First-principles data

When one N2 molecule in amorphous phase of GeSe is calculated with transition-state theory on rev-vdW-DF2 on r2SCAN+rVV10 geometries (remark: not checked against measurements; a learned potential made the glass; uncertain by an order of magnitude or more; a real film may be far more permeable; in some cells a lower path may be missing, or the top is approximate, as no saddle converged, or the barrier is only a lower bound for its path), the log10 of the permeability in mol/(m s Pa) (dilute gas, 25 °C, median over 5 cells) is -39.3, the log10 of the permeability in mol/(m s Pa) (dilute gas, 200 °C, median over 5 cells) is -30.3 and the log10 of the permeability in mol/(m s Pa) (dilute gas, 400 °C, median over 5 cells) is -25.7.
When one Ar atom in amorphous phase of Y2Si2O7 is calculated with transition-state theory on r2SCAN on r2SCAN+rVV10 geometries (remark: not checked against measurements; a learned potential made the glass; uncertain by an order of magnitude or more; a real film may be far more permeable; in some cells one of the path's saddles is unconfirmed, so the barrier may be too low, or a lower path may be missing), the log10 of the permeability in mol/(m s Pa) (dilute gas, 25 °C, median over 5 cells) is -83.4, the log10 of the permeability in mol/(m s Pa) (dilute gas, 200 °C, median over 5 cells) is -57.8, the log10 of the permeability in mol/(m s Pa) (dilute gas, 400 °C, median over 5 cells) is -44.9 and the log10 of the permeability in mol/(m s Pa) (dilute gas, 900 °C, median over 5 cells) is -31.8.
We ran transition-state theory on r2SCAN+rVV10 on one N2 molecule in amorphous WO3 (at one cell's bottleneck, centred 2.89 Å from the nearest atom of the undisturbed glass, closest contact N to O 3.00 Å) (remark: not checked against measurements; a learned potential made the glass; its cells are open ones, with large voids; what the saddle joins is unconfirmed; a lower path may be missing; the top is approximate, as no saddle converged; uncertain by an order of magnitude or more; a real film may be far more permeable) and found that its log10 of the permeability in mol/(m s Pa) (that cell's, dilute gas, 25 °C) is -11.5, its log10 of the permeability in mol/(m s Pa) (that cell's, dilute gas, 200 °C) is -12.1 and its log10 of the permeability in mol/(m s Pa) (that cell's, dilute gas, 400 °C) is -12.3.
When one H2 molecule in amorphous GeSe2 (at one cell's bottleneck, centred 2.29 Å from the nearest atom of the undisturbed glass, closest contact H to Se 2.49 Å) is calculated with transition-state theory on r2SCAN+rVV10 (remark: not checked against measurements; a learned potential made the glass; uncertain by an order of magnitude or more; a real film may be far more permeable), the log10 of the permeability in mol/(m s Pa) (that cell's, dilute gas, 25 °C) is -21.2, the log10 of the permeability in mol/(m s Pa) (that cell's, dilute gas, 200 °C) is -18.1 and the log10 of the permeability in mol/(m s Pa) (that cell's, dilute gas, 400 °C) is -16.5.
When one triplet O2 molecule in a-SiOₓ (x = 1.75, Si40O70 model) (at one cell's bottleneck, in a ring of 7 Si and 6 O atoms, centred 2.16 Å from the nearest atom of the undisturbed glass, closest contact O to O 2.48 Å) is calculated with transition-state theory on r2SCAN+rVV10 (remark: not checked against measurements; the glass is a bond-switching model; the search can miss sites where the gas takes an electron or reacts; uncertain by an order of magnitude or more; a real film may be far more permeable), the log10 of the permeability in mol/(m s Pa) (that cell's, dilute gas, 200 °C) is -24.5, the log10 of the permeability in mol/(m s Pa) (that cell's, dilute gas, 400 °C) is -21.7 and the log10 of the permeability in mol/(m s Pa) (that cell's, dilute gas, 900 °C) is -18.9.
We ran transition-state theory on r2SCAN+rVV10 on one triplet O2 molecule in amorphous phase of Ga2O3 (at one cell's bottleneck, in a ring of 6 Ga and 6 O atoms, centred 1.56 Å from the nearest atom of the undisturbed glass, closest contact O to O 2.32 Å) (remark: not checked against measurements; a learned potential made the glass; bonds of the glass change; the search can miss sites where the gas takes an electron or reacts; uncertain by an order of magnitude or more; a real film may be far more permeable) and found that its log10 of the permeability in mol/(m s Pa) (that cell's, dilute gas, 25 °C) is -66.6, its log10 of the permeability in mol/(m s Pa) (that cell's, dilute gas, 200 °C) is -47.7 and its log10 of the permeability in mol/(m s Pa) (that cell's, dilute gas, 400 °C) is -38.0.
We ran transition-state theory on r2SCAN+rVV10 on one NH3 molecule in B-doped silica glass with B/Si = 4/15 (simulated as Si30B8O72) (at one cell's bottleneck, in a ring of 8 Si, 2 B and 10 O atoms, centred 2.02 Å from the nearest atom of the undisturbed glass, closest contact H to O 2.28 Å) (remark: not checked against measurements; the glass is a bond-switching model; uncertain by an order of magnitude or more; a real film may be far more permeable) and found that its log10 of the permeability in mol/(m s Pa) (that cell's, dilute gas, 200 °C) is -14.9, its log10 of the permeability in mol/(m s Pa) (that cell's, dilute gas, 400 °C) is -14.8 and its log10 of the permeability in mol/(m s Pa) (that cell's, dilute gas, 900 °C) is -14.6.
We ran transition-state theory on r2SCAN+rVV10 on one Cl2 molecule in bond-switch-generated a-SiO2 of normal density (at one cell's bottleneck, in a ring of 8 Si and 8 O atoms, centred 2.34 Å from the nearest atom of the undisturbed glass, closest contact Cl to O 2.75 Å) (remark: not checked against measurements; the glass is a bond-switching model; may hold only below about 10^4 Pa; uncertain by an order of magnitude or more; a real film may be far more permeable) and found that its log10 of the permeability in mol/(m s Pa) (that cell's, dilute gas, 25 °C) is -27.1.
When one He atom in amorphous Y2O3 (at one cell's bottleneck, in a ring of 3 Y and 3 O atoms, centred 1.77 Å from the nearest atom of the undisturbed glass, closest contact He to O 2.06 Å) is calculated with transition-state theory on r2SCAN+rVV10 (remark: not checked against measurements; a learned potential made the glass; bonds of the glass change; counted from a lower form of the glass; uncertain by an order of magnitude or more; a real film may be far more permeable), the log10 of the permeability in mol/(m s Pa) (that cell's, dilute gas, 25 °C) is -41.9, the log10 of the permeability in mol/(m s Pa) (that cell's, dilute gas, 200 °C) is -31.4 and the log10 of the permeability in mol/(m s Pa) (that cell's, dilute gas, 400 °C) is -26.1.
We ran transition-state theory on r2SCAN on r2SCAN+rVV10 geometries on one H2 molecule in amorphous phase of As2Se3 (remark: not checked against measurements; a learned potential made the glass; uncertain by an order of magnitude or more; a real film may be far more permeable; in some cells a lower path may be missing, or the top is approximate, as no saddle converged) and found that its log10 of the permeability in mol/(m s Pa) (dilute gas, 25 °C, median over 5 cells) is -24.5, its log10 of the permeability in mol/(m s Pa) (dilute gas, 200 °C, median over 5 cells) is -20.1 and its log10 of the permeability in mol/(m s Pa) (dilute gas, 400 °C, median over 5 cells) is -17.8.
We ran transition-state theory on r2SCAN+rVV10 on one H2 molecule in amorphous ZnSnO3 (remark: not checked against measurements; a learned potential made the glass; for the intact gas, which may also react with the glass; uncertain by an order of magnitude or more; a real film may be far more permeable; in some cells one of the path's saddles is unconfirmed, so the barrier may be too low, or a lower path may be missing, or the gas reacts beyond the saddle, or the energy may include a settling of the glass) and found that its log10 of the permeability in mol/(m s Pa) (dilute gas, 25 °C, median over 3 cells) is -44.1, its log10 of the permeability in mol/(m s Pa) (dilute gas, 200 °C, median over 3 cells) is -32.9 and its log10 of the permeability in mol/(m s Pa) (dilute gas, 400 °C, median over 3 cells) is -27.2.
We ran transition-state theory on r2SCAN+rVV10 on one H2O molecule in amorphous phase of Al2SiO5 (at one cell's bottleneck, in a ring of 5 Al, 3 Si and 8 O atoms, centred 1.45 Å from the nearest atom of the undisturbed glass, closest contact H to O 1.65 Å) (remark: not checked against measurements; a learned potential made the glass; bonds of the glass change; for the intact gas, which may also react with the glass; one of the path's saddles is unconfirmed, so the barrier may be too low; a lower path may be missing; uncertain by an order of magnitude or more; a real film may be far more permeable) and found that its log10 of the permeability in mol/(m s Pa) (that cell's, dilute gas, 200 °C) is -25.7, its log10 of the permeability in mol/(m s Pa) (that cell's, dilute gas, 400 °C) is -22.9 and its log10 of the permeability in mol/(m s Pa) (that cell's, dilute gas, 900 °C) is -20.0.